With r2SCAN+rVV10, we obtain for a Fe_Ni center (11-fold site) in Ni₂Sn (P6₃/mmc, no. 194) (1 in 24) a density of states within about 0.4 eV of the Fermi level of 0.595 states/eV per atom, a spin polarisation near the Fermi level of -5.50 %, a net spin moment of the cell of 2.535 μB and a largest spin moment on one atom of 2.450 μB. Calculations on a Znᵢ× center in ZnIn₅Te₈ (C2, no. 5) (28-atom cell) with LDA (remark: doubtful: a reported test of magnetic order or of stability may not show what is said of it) yield a density of states within about 0.4 eV of the Fermi level of 0.154 states/eV per atom. With r2SCAN, we obtain for Co₄Ni₅Pt (Amm2, no. 38) a density of states within about 0.4 eV of the Fermi level of 0.877 states/eV per atom, a spin polarisation near the Fermi level of -66.63 %, a shear modulus (Hill average) of 89.18 GPa, a Young's modulus (Hill average) of 236.0 GPa, a largest spin moment on one atom of 2.019 μB and an energy of mixing from Co2Pt3 and Co2Ni3 in the I4/mmm structure of -1.973 meV/atom. With HSE06, we obtain for modified-fluorite RuO₂ a density of states within about 0.4 eV of the Fermi level of 0.288 states/eV per atom. Calculations on a Nᵢ× center in Y₈NSe₃S₃ (R3̄m, no. 166) (30-atom cell) with r2SCAN yield a density of states within about 0.4 eV of the Fermi level of 0.384 states/eV per atom. Calculations on a V_W× center (site 2 of 2) in NbW₂S₃Se₃ (P3m1, no. 156) (36-atom cell) with HSE03 (remark: doubtful: the cells may differ in a second way, such as a distortion that only some of them made, so their differences needn't come from the stated change) yield a density of states within about 0.4 eV of the Fermi level of 0.388 states/eV per atom. With r2SCAN+D3(BJ), we obtain for a P_Se center (site 4 of 4) in 6R-TaSe₂ (6.25% P) (remark: doubtful: the cells may differ in a second way, such as a distortion that only some of them made, so their differences needn't come from the stated change) a density of states within about 0.4 eV of the Fermi level of 0.494 states/eV per atom. With r2SCAN+rVV10+SOC, we obtain for a Ti_Hf× center in HfTiRh₆ (P4/mmm, no. 123) (32-atom cell) a density of states within about 0.4 eV of the Fermi level of 0.850 states/eV per atom. Calculations on a neutral Mo-on-Ta antisite (next to 4 Se and 2 Te) in Ta2Mo2Se7Te (Pm) (24-atom cell) with r2SCAN+D3(BJ) yield a density of states within about 0.4 eV of the Fermi level of 0.480 states/eV per atom. Calculations on a neutral Pt-on-Ga antisite (5-fold site) in La2Pt4ZnGa3 (P-4m2) (30-atom cell) with r2SCAN yield a density of states within about 0.4 eV of the Fermi level of 0.573 states/eV per atom. With r2SCAN, we obtain for a Pb_Tl center (site 2 of 2) in AuTlSb (Pna2₁, no. 33) (1 in 8) a density of states within about 0.4 eV of the Fermi level of 0.302 states/eV per atom. With HISS, we obtain for a P_Te center in ScTeSe (Cmcm, no. 63) (12.5% P) a density of states within about 0.4 eV of the Fermi level of 0.089 states/eV per atom. Calculations on Ga substituting for Al (4-fold site) in ScNiAl4 (P21/m) (1 in 16) with HSE12+SOC yield a density of states within about 0.4 eV of the Fermi level of 0.229 states/eV per atom. With rev-vdW-DF2, we obtain for NbB3 (C2/c) a density of states within about 0.4 eV of the Fermi level of 0.254 states/eV per atom. With optPBE-vdW, we obtain for a V_Cr× center in WCr₂ (Fd3̄m, no. 227) (24-atom cell) a density of states within about 0.4 eV of the Fermi level of 1.192 states/eV per atom. Calculations on a Hf_Pd× center (site 3 of 4) in LaHf₂Pd₉ (P4/mmm, no. 123) (24-atom cell) with PBEsol yield a density of states within about 0.4 eV of the Fermi level of 0.406 states/eV per atom. Calculations on a Mg_Bi center in Ti₆ZnBi (Pm3̄, no. 200) (1 in 4) with r2SCAN (remark: doubtful: the average over energy may be far from the value at the Fermi level itself, and can even change the other way) yield a density of states within about 0.4 eV of the Fermi level of 1.308 states/eV per atom. With rMS-RPBEl, we obtain for CoNiCu₃Al₅ (P4mm, no. 99) a density of states within about 0.4 eV of the Fermi level of 0.217 states/eV per atom, a spin polarisation near the Fermi level of 8.20 % and a largest spin moment on one atom of 0.760 μB. Calculations on Cu₂GeS₃ (Imm2, no. 44) with optB86b-vdW (remark: doubtful: the average over energy may be far from the value at the Fermi level itself, and can even change the other way) yield a density of states within about 0.4 eV of the Fermi level of 0.131 states/eV per atom. Calculations on a neutral In-on-Ag antisite (site 1 of 2) in Ag2In (Pnma) (24-atom cell) with r2SCAN+D3(BJ)-ATM yield a density of states within about 0.4 eV of the Fermi level of 0.289 states/eV per atom. Calculations on an Au_Al center in Heusler TiCu₂Al (1 in 8) with r2SCAN yield a density of states within about 0.4 eV of the Fermi level of 0.364 states/eV per atom. With r2SCAN+rVV10, we obtain for a neutral C vacancy (site 3 of 3) in Ti6C5F (C2/m) (36-atom cell) a density of states within about 0.4 eV of the Fermi level of 0.317 states/eV per atom. Calculations on TiVPd₄ (C2/m, no. 12) with AM05 yield a density of states within about 0.4 eV of the Fermi level of 0.867 states/eV per atom. Calculations on D022 VAl₃ (I4/mmm, no. 139) with MS2 yield a density of states within about 0.4 eV of the Fermi level of 0.257 states/eV per atom. With PBEsol, we obtain for a Cu_Ni center (next to 6 Ni and 6 Pt) in NiPt (Pmc2₁, no. 26) (1 in 12) a density of states within about 0.4 eV of the Fermi level of 1.483 states/eV per atom, a spin polarisation near the Fermi level of -34.57 %, a net spin moment of the cell of 9.357 μB and a largest spin moment on one atom of 0.663 μB. With vdW-DF3-opt2, we obtain for an Au_Pt center in C15 LaPt₂ (Fd3̄m, no. 227) (1 in 16) a density of states within about 0.4 eV of the Fermi level of 0.534 states/eV per atom. Calculations on a Si_As center (next to 1 Al and 3 Ga) in Ga₂Al₂N₃As (P1, no. 1) (1 in 4) with HSE12 yield a density of states within about 0.4 eV of the Fermi level of 0.032 states/eV per atom. With r2SCAN, we obtain for SrInB₂O₆ (R3̄, no. 148) a density of states within about 0.4 eV of the Fermi level of 0.451 states/eV per atom. With optB86b-vdW, we obtain for Sc₁₅BiTe₄Se₄ (P1, no. 1) a density of states within about 0.4 eV of the Fermi level of 0.948 states/eV per atom. Calculations on a N_C center (site 2 of 4) in Ta₂TiC₃ (Pmmm, no. 47) (16.7% N) with HSE06 yield a density of states within about 0.4 eV of the Fermi level of 0.260 states/eV per atom. Calculations on Ir substituting for As in Cu3AsS4 (I-42m) (1 in 4) with TM yield a density of states within about 0.4 eV of the Fermi level of 0.246 states/eV per atom. With r2SCAN, we obtain for Fe₃CoPtNi₅ (Pm, no. 6) a density of states within about 0.4 eV of the Fermi level of 0.685 states/eV per atom, a spin polarisation near the Fermi level of -56.74 % and a largest spin moment on one atom of 2.995 μB.